Simulation summary

PBE predicts that monoclinic platinum palladium nickel silicide PtPdNi₂Si₄ in Pm has a lattice constant a of 5.398 angstrom, a cell parameter along the b axis of 3.486 angstrom and a c-axis length of 5.867 angstrom.
r2SCAN gives trigonal yttrium lutetium oxide YLuO₃ in P3m1 a lattice constant a of 3.619 angstrom, a c-axis length of 5.801 angstrom, a mass density of 7.870 g/cm^3, a mean NN distance of 2.245 angstrom and an avg. distance from Lu to its 4 NNs of 2.182 angstrom.
When Au (fcc, Fm-3m) is measured, the density is 19.32 g/cm³ (273 K). PBEsol predicts that cubic Au in Im3̄m has a lattice constant a of 3.243 angstrom, a mass density of 19.17 g/cm^3, a mean NN distance of 2.809 angstrom and a minimum atomic pair distance r_min of 2.809 angstrom.
PBEsol gives a C dopant on a N site in γ-Ge₃N₄ in Fd3̄m (C doping level: 3.12%) a lattice constant a of 8.245 angstrom, a mean dopant-site bond length (CN = 4) of 1.981 angstrom and a relative change in mean atomic volume of 0.508 %.
PBE predicts that a Sr dopant on an Y site in tetragonal YCoGa₅ intermetallic in P4/mmm (1-in-4 replacement) has a lattice constant a of 4.253 angstrom, a c-axis length of 6.888 angstrom, a mean dopant-site bond length (CN = 12) of 3.052 angstrom and a relative change in mean atomic volume of 2.074 %.
PBE predicts that an In dopant on a Si site (next to 4 Ge) in monoclinic SiGe in Pm (1-in-16 replacement) has a lattice constant a of 6.583 angstrom, a cell parameter along the b axis of 3.949 angstrom, a c-axis length of 6.902 angstrom, a mean dopant-site bond length (CN = 4) of 2.594 angstrom and a relative change in mean atomic volume of 1.706 %.
PBEsol predicts that orthorhombic chromium manganese oxide CrMnO₄ in Cmmm has a lattice constant a of 6.206 angstrom, a cell parameter along the b axis of 6.212 angstrom and a c-axis length of 2.852 angstrom.
r2SCAN gives a sheet of BiSnSbS₄ a lattice constant a of 3.998 angstrom and a thickness d from the bottommost to the topmost atom of 9.933 angstrom.